Simulation summary

Q: What does DFT (r2SCAN) give for KB₄F₁₃ in No. 1?
A: The heat of formation is -3.08 eV per atom.